Simulation summary

Q: What does r2SCAN give for a freestanding sheet of Sb₂Te₂S (remark: doubtful: it includes the strain energy of another functional's geometry)?
A: The energy of mixing from Sb2Te3 and Sb2S3 as such sheets is 30.34 meV/atom.

Q: What does HSE06+D3(BJ) give for a freestanding sheet of ordered Sb₂Te₀.₅S₂.₅ (remark: doubtful: it includes the strain energy of another functional's geometry)?
A: The energy of mixing from Sb2Te3 and Sb2S3 as such sheets is 20.94 meV/atom.